First-principles data

Compound, Symmetry, System, Functional, Result
Al3Ru3Ta2, "Pmmm, orthorhombic", -, PBEsol, mean density of states in a window of roughly ±0.2 eV centred on EF 0.475 states/eV per atom
Al2Ni2CoTi, "Amm2, orthorhombic", "under uniaxial strain of +1.6% in the [010] direction, other dimensions fixed", LDA, mean density of states in a window of roughly ±0.2 eV centred on EF 0.662 states/eV per atom
MoVNbSc, "Pm, monoclinic", -, vdW-DF-cx, mean density of states in a window of roughly ±0.2 eV centred on EF 1.266 states/eV per atom; average band velocity magnitude at EF 2.841 10⁵ m/s
VMgO2S, "P4/mmm, tetragonal", -, PBE, mean density of states in a window of roughly ±0.2 eV centred on EF 0.257 states/eV per atom; highest spin moment of any atom 1.017 μ_B
RuZrSi, "P-62m, hexagonal", shear strain of +4.5% between the [1-100] and [11-20] directions, WC, mean density of states in a window of roughly ±0.2 eV centred on EF 0.451 states/eV per atom
In2O, Pn-3m, -, revPBE, mean density of states in a window of roughly ±0.2 eV centred on EF 0.486 states/eV per atom
Al2AgPd4Li, "R-3m, rhombohedral", -, PBEsol, mean density of states in a window of roughly ±0.2 eV centred on EF 0.391 states/eV per atom
Ni4SiGe3, "Pm, monoclinic", biaxially strained by -0.8% in the (100) plane, PBEsol, "mean density of states in a window of roughly ±0.2 eV centred on EF 0.262 states/eV per atom; total energy per atom referenced to zero strain 1.388 meV per atom; average in-plane normal stress (+ tensile, − compressive) -1.933 GPa"